Computed values

| crystal | space group | case | method | remark | result |
|---|---|---|---|---|---|
| gaseous MoF5(NHMe) | - | name: pentafluoro(methylamido)molybdenum | ωB97M-V//ωB97X-D3(BJ) | not checked against measurements; the ion is at best metastable | adiabatic ionisation energy 9.70 eV |
| nitrogen substituting for oxygen in amorphous indium gallium zinc oxide (In:Ga:Zn = 1:1:2) | - | 3-fold O site, pre-defect distances 1.79/1.85 Å to Ga and 1.94 Å to Zn | HISS | a learned potential made the glass; not checked against measurements, and a related check on crystals missed; a single hole may be bound too weakly; one site in one model | donor ionization energy (0/1+) 1.28 eV; (1-/0) defect level below the bottom of the conduction band 1.24 eV; (0/1+) defect level above the top of the valence band 2.14 eV; acceptor ionization energy (1-/0) 2.18 eV |
| YCu₂Si₂ | I4/mmm, #139 | (110) single crystal, in-plane transport perpendicular to [11̄0], fully diffuse surface scattering (p = 0) | r2SCAN + a Boltzmann size-effect model | not checked against measurements; its bulk resistivity comes from a calculation that missed its lab check | square-wire resistivity at 295 K and 5 nm linewidth 36.2 micro-ohm cm; square-wire resistivity at 295 K and 10 nm linewidth 23.1 micro-ohm cm; square-wire resistivity at 295 K and 20 nm linewidth 16.2 micro-ohm cm |
| Cu2O | Pn-3m | vacancy of Cu next to interstitial H, in its lowest form at each charge | hybrid DFT (HSE06) | not checked against measurements | Ω_rel at q = 0 -11.4 Å³; slope of the defect formation energy versus biaxial strain in the (001) plane (tensile positive) for charge state 0 25 meV/%; strain derivative of the defect formation energy for uniaxial stress along [110] (tensile strain positive), charge state 0, minimum over defect orientations 0 meV/%; dE_f/dε for uniaxial stress ∥ [110] (ε > 0 in tension, q = 0, max. over orientations) 17 meV/% |
| BCl3 adsorbed on bare amorphous InGaZnO4 | - | coverage 0.86 per nm², intact | r2SCAN+rVV10 | partly dissociated, with a bond stretched by over 18%; one small patch, and a learned potential made the glass; at best metastable, as a reacted form is lower in r2SCAN+rVV10 | total Bader charge summed over the adsorbate atoms, net of nuclear charge 0.13 e; vacuum energy level shift on adsorption 0.07 eV |
| gas-phase dissociative electron attachment e⁻ + SiH3(StBu) → SiH3⁻ + StBu | - | - | B2GP-PLYP-D3(BJ)//ωB97X-D3(BJ) | not checked against measurements | thermochemical onset at 0 K 2.32 eV |
| 2H-WS2 | P63/mmc | Si on W's site | r2SCAN+rVV10 with HSE06 band edges | such peaks were too low in GaN | peak emission energy E_em for hole capture at charge -2 (if radiative) 0.83 eV |
| wurtzite beryllium oxide | P6₃mc, #186 | Y substitutional on Be | hybrid DFT (HSE06) | - | d_min(Y–O), q = +1 2.03 angstrom; off-center displacement of Y (charge state +1) 0.04 angstrom; d_min(Y–O), q = 0 2.06 angstrom; off-center displacement of Y (charge state 0) 0.17 angstrom; d_min(Y–O), q = -1 2.04 angstrom; off-center displacement of Y (charge state -1) 0.33 angstrom |